Task: estimate the r2SCAN+rVV10 result for Pca2₁ Hf0.5Zr0.5O2 with 3.12% Ba on cation sites, compensated by vacancies on 1.56% of O sites ((001) epitaxial film, biaxial strain of +2%, alloy modelled by one Zr16Hf15BaO63 SQS, spatially uniform switching where the spacer layers turn polar and the polar layers turn into spacers) (remark: not checked against measurements).
Answer: ΔE between final and initial polarization states, E_final − E_initial, with dopants kept on their original sites 17.5 meV per formula unit and switched charge density along c divided by two (Ps) 41.5 μC/cm2

Q: What does r2SCAN+rVV10 give for polar Pca2₁ HfO2 with cation-site fractions of 3.12% Al and 3.12% P (no applied stress, Hf30AlPO64 quasirandom supercell (one configuration), homogeneous reversal via polar-spacer layer interchange) (remark: not checked against measurements; a more distorted form of the stress-free polar phase is lower)?
A: The ΔE between final and initial polarization states, E_final − E_initial, with dopants kept on their original sites is -13.6 meV per formula unit and the switched charge density along c divided by two (Ps) is 44.5 μC/cm2.

Task: estimate the GGA-PBEsol result for polar orthorhombic (Pca21) ZrO2 with In on 6.25% of the cation sites and compensating vacancies on 1.56% of the O sites ((111) film at +2% biaxial strain, one quasi-random Zr30In2O63 cell, uniform polarization reversal through the tetragonal structure) (remark: not checked against measurements).
Answer: ΔE between final and initial polarization states, E_final − E_initial, with dopants kept on their original sites -3.9 meV per formula unit and switched charge density along c divided by two (Ps) 45.0 μC/cm2

Task: estimate the r2SCAN+rVV10 result for polar orthorhombic (Pca21) HfO2 with Ce on 12.5% of the cation sites ((111) epitaxial film, biaxial strain of 0%, alloy modelled by one Hf28Ce4O64 SQS, spatially uniform switching where the spacer layers turn polar and the polar layers turn into spacers) (remark: not checked against measurements).
Answer: ΔE between final and initial polarization states, E_final − E_initial, with dopants kept on their original sites 6.3 meV per formula unit, switched charge density along c divided by two (Ps) 48.6 μC/cm2 and out-of-plane spontaneous polarisation 28.3 μC/cm2

Task: estimate the r²SCAN result for polar Pca2₁ HfO2 with cation-site fractions of 3.12% Y and 3.12% V (no applied stress, Hf30YVO64 quasirandom supercell (one configuration), homogeneous reversal via polar-spacer layer interchange) (remark: not checked against measurements).
Answer: ΔE between final and initial polarization states, E_final − E_initial, with dopants kept on their original sites -0.4 meV per formula unit and switched charge density along c divided by two (Ps) 47.2 μC/cm2

Task: estimate the DFT-LDA result for Pca2₁ HfO2 with 6.25% Pr on cation sites, compensated by vacancies on 1.56% of O sites (no applied stress, Hf30Pr2O63 quasirandom supercell (one configuration), homogeneous reversal via polar-spacer layer interchange) (remark: not checked against measurements).
Answer: ΔE between final and initial polarization states, E_final − E_initial, with dopants kept on their original sites 26.2 meV per formula unit and switched charge density along c divided by two (Ps) 50.4 μC/cm2

Q: What does GGA-PBEsol give for polar orthorhombic HfO2 (S.G. 29, Pca21), 3.12% O site vacancies, uncompensated ((001) film, in-plane strain +2% (biaxial), Hf32O62 cell, uniform P → −P path via the tetragonal structure) (remark: not checked against measurements; the tetragonal structure is no minimum here, so the path may pass by others)?
A: The ΔE between final and initial polarization states, E_final − E_initial, with dopants kept on their original sites is 0.0 meV per formula unit and the switched charge density along c divided by two (Ps) is 49.4 μC/cm2.

Q: What does GGA-PBEsol give for polar orthorhombic (Pca21) ZrO2 with Sc on 6.25% of the cation sites and H on 3.12% of the anion sites (stress-free, one quasi-random Zr30Sc2O62H2 cell, uniform polarization reversal with the polar and spacer layers swapping roles) (remark: not checked against measurements)?
A: The ΔE between final and initial polarization states, E_final − E_initial, with dopants kept on their original sites is 18.9 meV per formula unit and the switched charge density along c divided by two (Ps) is 52.8 μC/cm2.